Formula	Space group	Functional	Result
ZrCoNi4	#186	DFT (r2SCAN)	crystallographic density D_x 8.59 g/cm³; decomposition energy (negative if stable) 54 meV per atom; cohesive energy (E_coh) 5.09 eV atom⁻¹; density of states at the Fermi level 0.78 per eV per atom
BiMg3O5	P-1	r2SCAN+rVV10	crystallographic density D_x 6.06 g/cm³; decomposition energy (negative if stable) 47 meV per atom; cohesive energy (E_coh) 4.83 eV atom⁻¹
PbMnZrO5	#137	r2SCAN+U+rVV10	crystallographic density D_x 7.52 g/cm³; decomposition energy (negative if stable) 31 meV per atom
AgTaSb2S6	#14	r2SCAN+rVV10	crystallographic density D_x 5.15 g/cm³; decomposition energy (negative if stable) 64 meV per atom; cohesive energy (E_coh) 4.06 eV atom⁻¹
Li4Ni3Pd3Nb2O16	P1	r2SCAN+U	crystallographic density D_x 5.44 g/cm³; decomposition energy (negative if stable) 58 meV per atom
dimanganese arsenide	#129	r2SCAN+rVV10	crystallographic density D_x 6.78 g/cm³; cohesive energy (E_coh) 3.71 eV atom⁻¹; density of states at the Fermi level 0.357 per eV per atom
GaSiBO5	P21/c	DFT (r2SCAN)	crystallographic density D_x 3.36 g/cm³; decomposition energy (negative if stable) 49 meV per atom; cohesive energy (E_coh) 6.04 eV atom⁻¹
SrCuCrF6	#4	r2SCAN+U	crystallographic density D_x 4.52 g/cm³; decomposition energy (negative if stable) 45 meV per atom